At the r2SCAN+rVV10 level, the reaction O-BCl2* + H2O → O-BCl(OH)* + HCl (co-reactant's ligand exchange; following O-H* + BCl3 → O-BCl2* + HCl; the grafted B is bonded to one O of the surface) on OH-terminated α-cristobalite SiO2(101), 4.9 single SiOH/nm² (in-plane supercell area 1.63 nm²) shows a lower bound on the transition state's imaginary frequency of 222 cm-1.

At the r2SCAN+rVV10 level, rock salt GaN with Zn on 6.25% of the cation sites and Mo on 2.08% of the cation sites (stress-free, one quasi-random Ga44Zn3MoN48 cell) (remark: not checked against measurements) shows a lattice constant a of 4.224 Å.